Calculated properties

r2SCAN-D4//ωB97X-D3(BJ) gives gaseous Pt(CO)2(py) (name: dicarbonyl(pyridine)platinum) (remark: not checked against measurements; an electronic state is unsure) a vertical ionization energy of 7.93 eV.
B2GP-PLYP-D3(BJ)//ωB97X-D3(BJ) gives gaseous PdF(acac) (name: (acetylacetonato)fluoropalladium) (remark: not checked against measurements) a vertical ionization energy of 9.21 eV, an adiabatic IP of 8.85 eV, a vertical electron affinity of 1.74 eV and an adiabatic electron affinity of 2.29 eV.
ωB97M-V//ωB97X-D3(BJ) predicts that gaseous MnCp(CO)(NCMe) (name: (acetonitrile)(carbonyl)(cyclopentadienyl)manganese) (remark: not checked against measurements; a ground state's spin is unsure) has a vertical ionization energy of 5.73 eV and an adiabatic IP of 5.11 eV.
CCSD(T)//ωB97X-D3(BJ) predicts that gaseous WHCl5 (name: pentachlorohydridotungsten) (remark: not checked against measurements) has a vertical ionization energy of 10.53 eV, an adiabatic ionization energy (AIE) including structural rearrangement of the cation of 7.48 eV, a vertical electron affinity of 3.35 eV, an adiabatic electron affinity of 3.83 eV and a vertical photodetachment energy of the anion of 3.96 eV.
ωB97M-V//ωB97X-D3(BJ) predicts that gaseous PH2(hmds) (name: (bis(trimethylsilyl)amino)phosphine) (remark: not checked against measurements) has a vertical ionization energy of 8.80 eV and an adiabatic IP of 7.55 eV.
r2SCAN-D4//ωB97X-D3(BJ) gives gaseous CoClBr2 (name: dibromochlorocobalt) (remark: not checked against measurements; this method's vertical and adiabatic electronic energies are in an impossible order, so at least one is poor) a vertical ionization energy of 10.34 eV and an adiabatic ionization energy (AIE) including structural rearrangement of the cation of 10.52 eV.
r2SCAN-D4//ωB97X-D3(BJ) predicts that gaseous V(NtBu)Cl3 (name: (tert-butylimido)trichlorovanadium) (remark: not checked against measurements; the double hybrid and the other functionals disagree) has a vertical ionization energy of 9.60 eV, an adiabatic electron affinity of 2.43 eV and a vertical photodetachment energy of the anion of 2.84 eV.
B2GP-PLYP-D3(BJ)//ωB97X-D3(BJ) predicts that gaseous Mn(CF3)(CO)5 (name: pentacarbonyl(trifluoromethyl)manganese) (remark: not checked against measurements; the double hybrid and the other functionals disagree) has a vertical ionization energy of 10.08 eV and an adiabatic IP of 9.96 eV.
PBE0-D3(BJ)//ωB97X-D3(BJ) predicts that gaseous YEt2(OH) (name: diethyl(hydroxo)yttrium) (remark: not checked against measurements) has a vertical ionization energy of 7.50 eV, an adiabatic ionization energy (AIE) including structural rearrangement of the cation of 6.89 eV, an adiabatic electron affinity (rearranged anion) of 0.48 eV and an anion vertical detachment energy (after anion rearrangement) of 0.79 eV.
B2GP-PLYP-D3(BJ)//ωB97X-D3(BJ) gives gaseous SbMe2(NEt2) (name: (diethylamido)dimethylantimony) (remark: not checked against measurements) a vertical ionization energy of 7.58 eV and an adiabatic IP of 7.08 eV.
r2SCAN-D4//ωB97X-D3(BJ) predicts that gaseous BCl2(NiPr2) (name: dichloro(diisopropylamino)borane) (remark: this method's mean absolute error is over its lab check's limit) has a vertical ionization energy of 8.81 eV.
ωB97M-V//ωB97X-D3(BJ) gives gaseous MnCp(C2Me2)(CO) (name: (2-butyne)(carbonyl)(cyclopentadienyl)manganese) (remark: not checked against measurements; a ground state's spin is unsure) a vertical ionization energy of 6.41 eV and an adiabatic IP of 6.22 eV.
r2SCAN-D4//ωB97X-D3(BJ) predicts that gaseous Cu(MeCp)2 (name: bis(methylcyclopentadienyl)copper) (remark: not checked against measurements) has a vertical ionization energy of 6.68 eV, a vertical electron affinity of 1.35 eV and an adiabatic electron affinity of 1.72 eV.
r2SCAN-D4//ωB97X-D3(BJ) gives gaseous Te(NHMe)(NEtMe) (name: (ethylmethylamido)(methylamido)tellurium) (remark: not checked against measurements) a vertical ionization energy of 7.55 eV, an adiabatic electron affinity of 0.62 eV and a vertical photodetachment energy of the anion of 1.56 eV.
r2SCAN-D4//ωB97X-D3(BJ) predicts that gaseous RuOCl4 (name: tetrachlorooxoruthenium) (remark: not checked against measurements; this method's vertical and adiabatic electronic energies are in an impossible order, so at least one is poor) has a vertical ionization energy of 10.05 eV and an adiabatic ionization energy (AIE) including structural rearrangement of the cation of 10.31 eV.
PBE0-D3(BJ)//ωB97X-D3(BJ) predicts that gaseous V(tBu)Cl3 (name: (tert-butyl)trichlorovanadium) (remark: not checked against measurements) has a vertical ionization energy of 8.47 eV, an adiabatic ionization energy (AIE) including structural rearrangement of the cation of 8.01 eV, a vertical electron affinity of 2.49 eV, an adiabatic electron affinity (rearranged anion) of 3.13 eV and an anion vertical detachment energy (after anion rearrangement) of 3.57 eV.
PBE0-D3(BJ)//ωB97X-D3(BJ) predicts that gaseous NbCl5(SMe2) (name: pentachloro(dimethyl sulfide)niobium) (remark: not checked against measurements) has a vertical ionization energy of 9.67 eV, a vertical electron affinity of 2.50 eV, an adiabatic electron affinity of 2.89 eV and a vertical photodetachment energy of the anion of 3.12 eV.
ωB97M-V//ωB97X-D3(BJ) predicts that gaseous BCl2(NC4H8) (name: dichloro(pyrrolidino)borane) has a vertical ionization energy of 9.26 eV.
PBE0-D3(BJ)//ωB97X-D3(BJ) predicts that gaseous V(O)Et3 (name: triethyloxovanadium) (remark: not checked against measurements) has a vertical ionization energy of 9.06 eV, an adiabatic ionization energy (AIE) including structural rearrangement of the cation of 6.26 eV, a vertical electron affinity of 0.77 eV, an adiabatic electron affinity of 1.41 eV and a vertical photodetachment energy of the anion of 1.85 eV.